Calculated properties

Compound, Symmetry, Theory, Cohesive energy by diffusion Monte Carlo [eV per atom]
ZrP2Se6, R3, diffusion Monte Carlo on cohesion (with LDA's fixed nodes), 3.692
triclinic H4Na2O7Te2, P-1, diffusion Monte Carlo on cohesion (with LDA's fixed nodes), 3.63
kurgantaite (SrCaB5O9Cl·H2O), -, diffusion Monte Carlo on cohesion (with LDA's fixed nodes), 6.02
monoclinic BaO10Sc2Si3, P2_1/m, diffusion Monte Carlo on cohesion (with LDA's fixed nodes), 6.672
anti-Ruddlesden-Popper OP2Sr4, -, diffusion Monte Carlo on cohesion (with LDA's fixed nodes), 4.06
K2MgF4, I4/mmm, diffusion Monte Carlo on cohesion (with LDA's fixed nodes), 4.35
trigonal Ba6Br2FN3, P-3m1, diffusion Monte Carlo on cohesion (with LDA's fixed nodes), 4.10
orthorhombic LiMgN, -, diffusion Monte Carlo on cohesion (with LDA's fixed nodes), 3.418
orthorhombic BaCl2O6, Fdd2, diffusion Monte Carlo on cohesion (with LDA's fixed nodes), 3.00
monoclinic Ba2BrP7, P2_1/m, diffusion Monte Carlo on cohesion (with LDA's fixed nodes), 3.77
Na3BP2, P21/c, diffusion Monte Carlo on cohesion (with LDA's fixed nodes), 3.12
RbBaI3, R-3, diffusion Monte Carlo on cohesion (with LDA's fixed nodes), 3.34
rhombohedral Al2CaO7Sb2, R32, diffusion Monte Carlo on cohesion (with LDA's fixed nodes), 5.36
anti-Ruddlesden-Popper Sr4Sb2O, I4/mmm, diffusion Monte Carlo on cohesion (with LDA's fixed nodes), 3.84
cubic Ba6O8Zr, Fm-3m, diffusion Monte Carlo on cohesion (with LDA's fixed nodes), 5.63